Simulation summary

Task: estimate the PBEsol+DMFT result for a (001) film of Fe5Co6Al (about 12 Å thick ({110} on the underlying cubic axes), with Ir for the outermost Co).
Answer: largest local d moment surviving at long times in the paramagnet 2.549 Bohr magnetons and maximum short-time (τ = 0) d-shell moment 2.782 Bohr magnetons

Task: estimate the PBEsol+DMFT result for Ga substituting for Ni in CuAl2-type Ta2Ni (space group I4/mcm) (1 in 8).
Answer: largest local d moment surviving at long times in the paramagnet 0.053 Bohr magnetons and maximum short-time (τ = 0) d-shell moment 1.088 Bohr magnetons

Q: What does PBEsol+DMFT give for MnCo2Ge (space group P4/mmm)?
A: The largest local d moment surviving at long times in the paramagnet is 3.359 Bohr magnetons and the maximum short-time (τ = 0) d-shell moment is 3.547 Bohr magnetons.

Q: What does PBEsol+DMFT give for rhombohedral Pt₄Ni₃ (space group R3)?
A: The largest local d moment surviving at long times in the paramagnet is 0.356 Bohr magnetons and the maximum short-time (τ = 0) d-shell moment is 1.056 Bohr magnetons.

Task: estimate the PBEsol+DMFT result for a neutral Co vacancy in HfCoNi4 (space group F-43m) (24-atom cell).
Answer: largest local d moment surviving at long times in the paramagnet 1.551 Bohr magnetons and maximum short-time (τ = 0) d-shell moment 1.821 Bohr magnetons

Q: What does PBEsol+DMFT give for Ca3CuRhO6 (space group C2/c)?
A: The largest local d moment surviving at long times in the paramagnet is 0.779 Bohr magnetons and the maximum short-time (τ = 0) d-shell moment is 1.383 Bohr magnetons.

Task: estimate the PBEsol+DMFT result for the point defect Ca_Co⁰ in tetragonal Ca₂CoNi₃P₄ (space group P4̄m2) (40-atom simulation cell).
Answer: largest local d moment surviving at long times in the paramagnet 0.416 Bohr magnetons and maximum short-time (τ = 0) d-shell moment 1.446 Bohr magnetons

Q: What does PBEsol+DMFT give for the point defect Al_Ge (4-fold site) in orthorhombic Sr₂MgRh₄Ge₃ (space group C222) (1 out of 9)?
A: The largest local d moment surviving at long times in the paramagnet is 0.040 Bohr magnetons and the maximum short-time (τ = 0) d-shell moment is 1.158 Bohr magnetons.

Q: What does PBEsol+DMFT give for orthorhombic Zr₃Co₃Zn₂Hg (space group Amm2)?
A: The largest local d moment surviving at long times in the paramagnet is 0.291 Bohr magnetons, the maximum short-time (τ = 0) d-shell moment is 1.421 Bohr magnetons and the QP mass enhancement is 1.280.

Task: estimate the PBEsol+DMFT result for the point defect Zn_Cu in trigonal Zr₃NiCu₂Al₃ (space group P31m) (1 out of 6).
Answer: largest local d moment surviving at long times in the paramagnet 0.021 Bohr magnetons and maximum short-time (τ = 0) d-shell moment 1.003 Bohr magnetons

Q: What does PBEsol+DMFT give for the point defect Mo_Mn in cubic WMn₄Al (space group F4̄3m) (1 out of 16)?
A: The largest local d moment surviving at long times in the paramagnet is 0.662 Bohr magnetons and the maximum short-time (τ = 0) d-shell moment is 2.067 Bohr magnetons.

Q: What does PBEsol+DMFT give for the point defect Ga_Zn in rhombohedral Zn₂SbNi₃O₈ (space group R3̄m) (1 out of 4) (remark: not the ground state)?
A: The largest local d moment surviving at long times in the paramagnet is 1.843 Bohr magnetons and the maximum short-time (τ = 0) d-shell moment is 1.887 Bohr magnetons.

Q: What does PBEsol+DMFT give for the point defect P_Bi in rhombohedral BFO (1 out of 8)?
A: The largest local d moment surviving at long times in the paramagnet is 4.700 Bohr magnetons and the maximum short-time (τ = 0) d-shell moment is 4.727 Bohr magnetons.

Task: estimate the PBEsol+DMFT result for the (100) surface plane of tetragonal LaRu₂GeP (space group I4mm) (film thickness 4.1 Å).
Answer: largest local d moment surviving at long times in the paramagnet 0.174 Bohr magnetons, maximum short-time (τ = 0) d-shell moment 1.488 Bohr magnetons and QP mass enhancement 1.185

Q: What does PBEsol+DMFT give for Ni substituting for In in InN (space group F-43m) (6.25% Ni)?
A: The largest local d moment surviving at long times in the paramagnet is 2.574 Bohr magnetons and the maximum short-time (τ = 0) d-shell moment is 2.645 Bohr magnetons.

Q: What does PBEsol+DMFT give for monoclinic NbWV₂S₅Te₃ (space group Pm)?
A: The largest local d moment surviving at long times in the paramagnet is 0.809 Bohr magnetons, the maximum short-time (τ = 0) d-shell moment is 1.949 Bohr magnetons and the QP mass enhancement is 1.425.